{"compound": "Zn2InSb2", "space_group": "P-3m1", "method": "OFR2", "N(E) within ~0.2 eV of EF [states/eV per atom]": 0.318}
{"compound": "Si3N", "space_group": "P6322", "method": "r²SCAN+SOC", "N(E) within ~0.2 eV of EF [states/eV per atom]": 0.411}
{"compound": "Ta3ZrVN5", "space_group": "P3m1", "method": "HISS", "N(E) within ~0.2 eV of EF [states/eV per atom]": 0.155}
{"compound": "Zn2Al", "space_group": "Cmmm", "method": "HSE", "N(E) within ~0.2 eV of EF [states/eV per atom]": 0.251}
{"compound": "La6Al2O", "space_group": "Fm-3m", "method": "TM", "N(E) within ~0.2 eV of EF [states/eV per atom]": 0.965}
{"compound": "SrNiAuCd", "space_group": "R3m", "system": "+4.5% biaxial strain in the (11-20) plane, other dimensions held", "method": "TASK", "N(E) within ~0.2 eV of EF [states/eV per atom]": 0.397, "average Fermi velocity [10⁵ m/s]": 6.001}
{"compound": "GePb9", "space_group": "R3m", "method": "HSE", "remark": "doubtful", "N(E) within ~0.2 eV of EF [states/eV per atom]": 0.234}
{"compound": "HfNbC2", "space_group": "R-3m", "system": "biaxial ε∥ = +2%, (11-20) plane", "method": "HSE", "remark": "doubtful: the average over energy may be far from the value at the Fermi level itself, and can even change the other way", "N(E) within ~0.2 eV of EF [states/eV per atom]": 0.282}
{"compound": "CrGe", "space_group": "P2_13", "system": "+1.5% biaxial strain parallel to (001), zero out-of-plane strain", "method": "HISS", "N(E) within ~0.2 eV of EF [states/eV per atom]": 0.347, "DOS spin polarization near EF [%]": -9.04, "highest spin magnetic moment among all atomic sites [μ_B]": 3.982}
{"compound": "Cu3Ni3Sn2", "space_group": "Fmmm", "system": "+1.5% biaxial strain in the (100) plane", "method": "HISS+SOC", "remark": "doubtful: it relaxed to a cell whose proportions differ from the given one's by over 8%", "N(E) within ~0.2 eV of EF [states/eV per atom]": 0.339, "strain energy [meV per atom]": 1.834, "average in-plane stress (tensile positive) [GPa]": 0.869}
{"compound": "Ir2MnGa", "space_group": "P4/mmm", "method": "HSE", "N(E) within ~0.2 eV of EF [states/eV per atom]": 0.230, "DOS spin polarization near EF [%]": 46.09, "highest spin magnetic moment among all atomic sites [μ_B]": 4.211}
{"compound": "HfSnSe2Te2", "space_group": "C2/m", "system": "biaxial ε∥ = +1%, (100) plane", "method": "r²SCAN+D3(BJ)", "remark": "doubtful: it relaxed to a cell whose proportions differ from the given one's by over 8%", "N(E) within ~0.2 eV of EF [states/eV per atom]": 0.359, "strain energy [meV per atom]": 1.490, "average in-plane stress (tensile positive) [GPa]": 0.744}
{"compound": "Sc2Ge", "space_group": "P4/nmm", "system": "at the lattice parameters of Ti2Ge", "method": "r²SCAN", "N(E) within ~0.2 eV of EF [states/eV per atom]": 0.536, "intraband plasma frequency ωp (isotropic average) [eV]": 2.729, "free-carrier plasma energy in the ab plane [eV]": 2.869, "c-axis unscreened plasma energy [eV]": 2.422, "ρ × λ (directional average) [10⁻¹⁶ Ω m²]": 21.14, "resistivity–mean free path product in the basal plane [10⁻¹⁶ Ω m²]": 19.48}
{"compound": "Ga2AlPSb2", "space_group": "P3m1", "system": "+1.5% uniaxial deformation along [1-100]", "method": "r²SCAN", "N(E) within ~0.2 eV of EF [states/eV per atom]": 0.027, "strain energy [meV per atom]": 1.681, "uniaxial stress (+ tensile, − compressive) [GPa]": 1.369}
{"compound": "Ti2RuCu", "space_group": "P4/mmm", "method": "r²SCAN", "N(E) within ~0.2 eV of EF [states/eV per atom]": 0.912, "average Fermi velocity [10⁵ m/s]": 3.016, "intraband plasma frequency ωp (isotropic average) [eV]": 4.382, "free-carrier plasma energy in the ab plane [eV]": 4.175, "c-axis unscreened plasma energy [eV]": 4.769, "ρ × λ (directional average) [10⁻¹⁶ Ω m²]": 9.312}
{"compound": "A15 V3Ga", "space_group": "Pm-3n", "method": "r²SCAN", "N(E) within ~0.2 eV of EF [states/eV per atom]": 1.702}
{"compound": "InAl3BSb5", "space_group": "R3m", "method": "TASK", "N(E) within ~0.2 eV of EF [states/eV per atom]": 0.026}
{"compound": "Hf3C2", "space_group": "P-3m1", "system": "at the lattice parameters of Sc3C2", "method": "TM", "N(E) within ~0.2 eV of EF [states/eV per atom]": 0.666}
{"compound": "NiZn2Si", "space_group": "I-4m2", "system": "at the lattice parameters of NiCu2Si", "method": "GGA-PBEsol", "N(E) within ~0.2 eV of EF [states/eV per atom]": 0.440, "average Fermi velocity [10⁵ m/s]": 5.550, "highest spin magnetic moment among all atomic sites [μ_B]": 0.000}
{"compound": "CuNi2Co3", "space_group": "P4/mmm", "system": "at the lattice parameters of PtNi2Co3", "method": "GGA-PBEsol", "N(E) within ~0.2 eV of EF [states/eV per atom]": 1.304, "DOS spin polarization near EF [%]": -76.31, "highest spin magnetic moment among all atomic sites [μ_B]": 1.772}
{"compound": "Zr2RhHg", "space_group": "P4/mmm", "method": "optB86b-vdW", "remark": "doubtful: it relaxed to a cell whose proportions differ from the given one's by over 8%", "N(E) within ~0.2 eV of EF [states/eV per atom]": 0.884, "average Fermi velocity [10⁵ m/s]": 3.325}
{"compound": "IrRhZnSn", "space_group": "F-43m", "method": "r²SCAN+rVV10+SOC", "N(E) within ~0.2 eV of EF [states/eV per atom]": 0.500, "average Fermi velocity [10⁵ m/s]": 3.970}
{"compound": "BaPdZn2", "space_group": "R-3m", "system": "+3.6% biaxial strain in the (0001) plane, other dimensions held", "method": "OFR2", "N(E) within ~0.2 eV of EF [states/eV per atom]": 0.559, "average Fermi velocity [10⁵ m/s]": 5.206, "strain energy [meV per atom]": 28.21, "average in-plane stress (tensile positive) [GPa]": 5.124}
{"compound": "Y3CuGa2Al3", "space_group": "P-62m", "method": "SCAN", "N(E) within ~0.2 eV of EF [states/eV per atom]": 0.397}
{"compound": "HfNb3", "space_group": "P4/mmm", "method": "HSE", "N(E) within ~0.2 eV of EF [states/eV per atom]": 1.362, "average Fermi velocity [10⁵ m/s]": 4.942, "GH [GPa]": 28.74, "E_Hill [GPa]": 81.24, "C11 [GPa]": 201.8, "C12 [GPa]": 134.4}
{"compound": "SrTaIr", "space_group": "P4/nmm", "method": "HSE12s", "N(E) within ~0.2 eV of EF [states/eV per atom]": 0.582}
{"compound": "Sc2SiTe", "space_group": "R3m", "system": "at the lattice parameters of Sc2GeTe", "method": "HISS", "N(E) within ~0.2 eV of EF [states/eV per atom]": 0.094}
{"compound": "AgAuIn2", "space_group": "Amm2", "method": "HSE", "remark": "doubtful: the k-mesh, or the interpolation on it, may be too coarse", "N(E) within ~0.2 eV of EF [states/eV per atom]": 0.278, "average Fermi velocity [10⁵ m/s]": 11.96}
{"compound": "WMoRh2", "space_group": "Pmmm", "method": "rev-vdW-DF2", "N(E) within ~0.2 eV of EF [states/eV per atom]": 0.525}
{"compound": "Ca4CuZn", "space_group": "P4/mmm", "method": "LDA", "N(E) within ~0.2 eV of EF [states/eV per atom]": 0.920}
{"compound": "Ni3Sn", "space_group": "I4/mmm", "method": "optB88-vdW", "N(E) within ~0.2 eV of EF [states/eV per atom]": 0.691, "average Fermi velocity [10⁵ m/s]": 3.795}
{"compound": "Pt2Mo-type VNi2", "method": "WC", "N(E) within ~0.2 eV of EF [states/eV per atom]": 0.856, "average Fermi velocity [10⁵ m/s]": 3.500}